Computed values

When a top Y atom (originally bonded to 5 O) carrying 3 Cl and 1 CO (the surface has 3 H on its O atoms) on bare bixbyite Y2O3(111) (1.94 nm² cell) is calculated with r²SCAN+rVV10 (remark: a state may be metastable), the Bader charge of the Y atom is 2.17 e, the total Bader charge of the ligands is -2.43 e, the outward displacement of the Y atom is 0.77 Å, the length of the Y atom's shortest bond to the surface is 2.14 Å and the number of the Y atom's remaining bonds to the surface is 3.